DFT results

Task: estimate the derived from diffusion Monte Carlo on cohesion (with LDA's fixed nodes) and from the RPA on formation and cohesion (on r²SCAN's orbitals) result for B4O5S (No. 5).
Answer: shortfall of the RPA's cohesive energy 0.41 eV per atom

Task: estimate the r²SCAN+rVV10 result for GaNi3As3 (No. 6).
Answer: computed band gap 0.00 eV

Task: estimate the HSE06+D3 result for ZrN2O5 (No. 2).
Answer: formation energy -1.39 eV per atom

Task: estimate the r2SCAN result for WBa2S5 (No. 62).
Answer: energy above competing phases 26 meV/atom

Task: estimate the r2SCAN result for RuRaO4 (No. 141).
Answer: volume 17.9 Å³ per atom

Q: What does r²SCAN+rVV10 give for AuSn2SiAs3 (Pc)?
A: The formation energy is 0.01 eV per atom.

Task: estimate the r²SCAN+rVV10 result for MoSi2O7 (P21).
Answer: volume 12.8 Å³ per atom

Task: estimate the r2SCAN result for SnMgYLuO6 (No. 146).
Answer: magnetic moment 0.00 μB per atom